Calculated properties

Calculations on trigonal Zr2TiSn2Se10 in #156 (-1.6% [1-100] uniaxial strain) with HSE06+D3 yield a calculated smallest direct gap of 0.928 eV, an energy relative to the unstrained cell of 1.986 meV/atom and a uniaxial stress, positive in tension of -1.789 GPa.
With SevenNet-0 (machine-learned potential), we obtain for orthorhombic Lu4CTe3 in #65 a bulk modulus of 72 GPa.
With r²SCAN, we obtain for rhombohedral ordered Sn3.5Si0.5C3 in #160 a volume of 19 Å³/atom.
With HSE06, we obtain for cubic MgPd2Ag in #225 a bulk modulus of 113 GPa.